DFT results

Q: What does r²SCAN give for an O atom (bonded to 1 H at 0.99 Å and 3 Hf at 2.23 to 2.66 Å; bonded to the added H; 2.8 Å into the amorphous HfO2 from the electrode's outer plane) at H on O's site (1.9 Å into the amorphous HfO2 from the electrode's outer plane) in a stack of amorphous HfO2 between Pt(111) electrodes (remark: one small model of the interface; the stack has a lower, rebuilt form; includes a wider rearrangement of the stack; atoms move off their sites)?
A: The ground-state net Bader charge on the oxygen atom is -1.31 e and the on-site electron population difference, core-hole state minus ground state, in bands within ~1 eV of EF is -0.01.

Task: estimate the optB86b-vdW on r2SCAN geometries result for vacancy-mediated Ga diffusion in AlMo3 in Pm-3n (starting from Ga_Mo + V_Mo, lowest-energy pair with Ga moved to the Al site) (remark: not checked against measurements; the host rearranges differently round the pair and the lone vacancy).
Answer: binding energy of the solute–vacancy pair (positive values mean binding) 1.10 eV

Task: estimate the HSE06 on r2SCAN geometries result for an O atom (bonded to 2 Ga and 2 Zn; 3.18 Å from the defect) at an O vacancy (charge 0; the missing O was bonded to 2 Ga and 1 Zn; nearest metals Ga at 1.5 Å, Ga at 1.6 Å, Zn at 2.4 Å, Ga at 3.3 Å and Zn at 3.5 Å) in amorphous In-Ga-Zn-O (In:Ga:Zn = 1:3:6) (remark: such values missed their lab check; a learned potential made the glass).
Answer: ¹⁷O quadrupolar coupling constant C_Q 2.49 MHz

Q: What does r²SCAN give for interstitial Al in Ni5Al3 in Cmmm (with the a axis shorter than b) (remark: not checked against measurements; its lowest form is Al on Ni's site plus Ni interstitial; a lower path may exist; the path runs obliquely to this direction)?
A: The migration volume ΔVm along [001] is 1.4 Å³ and the Vineyard attempt frequency along c is 43 THz.

Q: What does rev-vdW-DF2 give for Ti(HCl)(NH2)CpCl2 adsorbed on N/Ti-terminated TiN(100) (remark: some starts fell apart, so it may be short-lived)?
A: The change in work function due to adsorption of one adsorbate per 1.34 nm² is 0.63 eV.

Q: What does harmonic transition-state theory on r2SCAN+rVV10//rev-vdW-DF2 give for the reaction Si3H8* → SiH3SiH2SiH2* + H* on Si-terminated PtSi(011) (axes b < a < c) precovered with 3.8 CH3 per nm² (1.58 nm² of surface per periodic cell) (remark: the same calculation in rev-vdW-DF2 missed its lab check on clean surfaces' barriers; any barrier to entering the layer is left out)?
A: The log10 γ (reaction probability per gas-phase collision with the surface, no blocking by the layer, 300 °C) is -2.7.

Q: What does LDA + Kubo-Greenwood on PBEsol geometries give for random vacancies on the Si sublattice of RhSi in Pnma (12.0 defects per 100 lattice sites, i.e. 24% of the Si sublattice, static lattice, directionally averaged) (remark: the lattice partly rebuilt itself on relaxing; a cell changed shape, which a film might not allow; not fully relaxed)?
A: The ρ0 is 170 μΩ·cm and the residual resistivity per unit defect concentration is 14 μΩ cm per % of sites.

Task: estimate the RPBE//rev-vdW-DF2 result for the reaction Ir(cod)Cp(g) + 67/2 H2O2(g) → Ir(s) + 12 CO2(g) + CO(g) + 42 H2O(g) (cod: 1,5-cyclooctadiene) (remark: this method missed its lab check, putting depositions too far uphill).
Answer: ΔE_elec of reaction -106.21 eV, thermodynamic driving force as ΔG of reaction at 200 °C, each gas at 1 bar -120.55 eV, thermodynamic driving force as ΔG of reaction at 300 °C, each gas at 1 bar -123.38 eV and thermodynamic driving force as ΔG of reaction at 400 °C, each gas at 1 bar -126.13 eV